Crystal; Space group; System; Method; Remark; Result
monoclinic ZrO2; P21/c; calcium-on-zirconium substitution, charge -1, spin 1/2, about C1 symmetry, nucleus: Zr with 7 O at 2.05 to 2.24 Å, 2.22 Å from the atom with the most spin; HSE; this charge is never the stable one; "quadrupole coupling eQVzz/h of ⁹¹Zr -28.4 MHz; field-gradient asymmetry η 0.53; net spin on the atom (in its Voronoi cell) -0.013 electrons; net s spin on the atom (in its PAW sphere) -0.002 electrons; net p spin on the atom (in its PAW sphere) -0.001 electrons; net d spin on the atom (in its PAW sphere) -0.010 electrons"
HfZrO4; Pc; hydrogen–aluminum defect pair (H_i–Al_Hf), polar orthorhombic phase, Hf and Zr in alternate (001) planes, charge -1, spin 1/2, about C1 symmetry, nucleus: Zr with 7 O at 2.07 to 2.25 Å, 3.54 Å from the atom with the most spin; PBEsol on HSE06 geometries; "not checked against measurements; this charge is never the stable one"; quadrupole coupling eQVzz/h of ⁹¹Zr -26.0 MHz